DFT results

We ran MACE-MPA-0 (machine-learned potential) on Ni3GeSi2 (Pmm2) and found that its bulk elastic modulus is 167 GPa.